{"compound": "hexagonal Mo₂Co₃Cu", "space_group": "P6̄m2", "method": "DFT (r2SCAN)", "spin polarization near the Fermi level [%]": -24.76, "maximum atom-resolved spin moment [μB]": 1.637}
{"compound": "rhombohedral Pb₄SSe₃", "space_group": "R3m", "method": "MACE-MPA-0 (machine-learned potential)", "remark": "without LO-TO splitting", "ω_max(Γ) [1/cm]": 205}